Calculated properties

We ran HSE12s on Cu3Au-type MnNi3 (+1.6% biaxial strain parallel to (001), zero out-of-plane strain) (remark: doubtful; without LO-TO splitting) and found that its highest-frequency Γ mode without LO–TO splitting is 277 cm^-1.

We ran GGA-PBEsol on trigonal Ga2AlPSb2 (space group P3m1, #156) (remark: without LO-TO splitting) and found that its highest-frequency Γ mode without LO–TO splitting is 344 cm^-1.

When MgScNO (space group Pmma) is calculated with r2SCAN+D3(BJ)-ATM (remark: without LO-TO splitting), the highest-frequency Γ mode without LO–TO splitting is 590 cm^-1.

We ran r²SCAN on monoclinic Al3InS6 (space group Cm, #8) (+3% biaxial strain parallel to (001), zero out-of-plane strain) (remark: without LO-TO splitting) and found that its highest-frequency Γ mode without LO–TO splitting is 501 cm^-1.

We ran HISS on MgNb2Ir3 (space group P4/mmm) (remark: without LO-TO splitting) and found that its highest-frequency Γ mode without LO–TO splitting is 335 cm^-1.

When YAgF4 (space group P4/mmm) (on the lattice of LaAgF4) is calculated with WC, the calculated smallest valence-to-conduction band gap at the same k-point is 2.631 eV.

When ZnHfO3 (space group R-3) is calculated with r2SCAN+rVV10 (remark: doubtful), the directionally averaged hole effective mass (harmonic mean) is 1.568 mₑ.

When trigonal Cd2ZnS3 (space group P3m1, #156) is calculated with PET-MAD-S 1.6 (machine-learned potential), the mean κ_lat (T = 300 K) is 7.309 W/mK, the phonon thermal conductivity perpendicular to the c-axis at 300 K is 7.327 W/mK, the c-axis lattice thermal conductivity at 300 K is 7.274 W/mK and the directionally averaged lattice thermal conductivity at 300 K without isotope scattering is 7.570 W/mK.

When cubic TiFeNiAl (space group F-43m, #216) (under biaxial strain of +3% in the (001) plane) is calculated with PBEsol+DMFT, the max. long-lived d moment (PM state) is 0.530 μ_B, the largest unscreened (instantaneous) d-shell local moment is 1.751 μ_B and the quasi-particle mass in units of the bare band mass is 1.647.

We ran optB88-vdW on monoclinic ScInTe3 (space group P21/m, #11) and found that its electron effective mass is 0.53 mₑ.

When trigonal Ru2NiAl3 (space group P-3m1, #164) (under biaxial strain of +3% in the (0001) plane) is calculated with vdW-DF3-opt2, the mean atomic volume is 13.5 Å3/atom.

We ran SevenNet-l3i5 (machine-learned potential) on tetragonal HfIr (space group P4/mmm, #123) (remark: without LO-TO splitting) and found that its highest-frequency Γ mode without LO–TO splitting is 100 cm^-1.

We ran r²SCAN on trigonal TiMoSi2C4 (space group P3m1, #156) (under an applied pressure of 4 GPa) and found that its unit cell dimension a is 3.144 Å, its lattice parameter c is 10.72 Å, its D_calc is 4.488 g/cm3, its average nearest-neighbor distance is 1.915 Å, its distance from titanium to the closest atom in its first coordination shell is 1.958 Å and its longest Ti bond length in the first coordination shell is 2.117 Å.

When rhombohedral RbIn2BiI6 (space group R3, #146) is calculated with HSE, the D_calc is 4.252 g/cm3, the average nearest-neighbor distance is 3.223 Å, the unit cell dimension a is 8.708 Å, the lattice parameter c is 22.94 Å and the avg. NN distance at the Rb site (6 neighbors) is 3.724 Å.

When hexagonal RbBrF2 (space group P63/mmc, #194) (+2% biaxial strain parallel to (0001), zero out-of-plane strain) is calculated with revTPSS, the total energy per atom referenced to zero strain is -0.736 meV/atom and the mean in-plane stress σ_∥ (positive = tensile) is 0.520 GPa.

We ran GGA-PBEsol on Zr2AgIn (space group Cmmm) (remark: without LO-TO splitting) and found that its highest-frequency Γ mode without LO–TO splitting is 223 cm^-1.

We ran r²SCAN on tetragonal SrCu2O2 (space group I41/amd, #141) (+2% [001] uniaxial strain) and found that its average transverse strain is -0.944 %.

When cubic Nb6AlSn (space group Pm-3, #200) is calculated with HSEsol, the calculated band-gap energy is 0.00 eV.

We ran HSE12 on orthorhombic La2Ag3AuSi4 (space group C222, #21) (under an applied pressure of 1.5 GPa) and found that its calculated band-gap energy is 0.00 eV.

When tetragonal CsCuC2 (space group P4/mmm, #123) is calculated with LDA, the electron effective mass is 0.40 mₑ.

We ran GGA-PBEsol on Mg3Zn2Cu (space group Cmmm) (on the lattice of Mg3Au2Cu) and found that its calculated band-gap energy is 0.00 eV.

When monoclinic In3GaP2Sb2 (space group C2, #5) (under biaxial strain of +1% in the (100) plane) is calculated with HSE, the mean atomic volume is 28.7 Å3/atom.

When M'-type gadolinium orthotantalate is calculated with PBEsol+SOC, the calculated band-gap energy is 3.28 eV.

We ran GGA-PBEsol on monoclinic La4PAsSb2 (space group P2/m, #10) (-0.5% [001] uniaxial strain) (remark: without LO-TO splitting) and found that its highest-frequency Γ mode without LO–TO splitting is 208 cm^-1.